First-principles data

HSE06 run on AsPO4 (Cc) finished: formation energy from the elements = -1.79 eV/atom
r²SCAN run on Ir4Mn (I4/m, No. 87) finished: formation energy from the elements = -0.19 eV/atom
rev-vdW-DF2 run on In2Bi2P2Se3 (R3m, No. 160) finished: formation energy from the elements = -0.21 eV/atom
r²SCAN+U+rVV10 run on CrRbO2 (R-3m, No. 166) finished: formation energy from the elements = -2.04 eV/atom
r²SCAN run on CsNdHgSe3 (Cmcm) finished: formation energy from the elements = -1.46 eV/atom
r²SCAN run on VCaNaO4 (Cmcm, No. 63) finished: formation energy from the elements = -2.84 eV/atom
r²SCAN+rVV10 run on α-NaFeO2-type BiKSe2 finished: formation energy from the elements = -0.93 eV/atom
r²SCAN run on δ-molybdenum mononitride (P6_3mc, No. 186) finished: formation energy from the elements = -0.49 eV/atom; vs experiment: MoN (phase not stated): formation enthalpy = -70 kJ/mol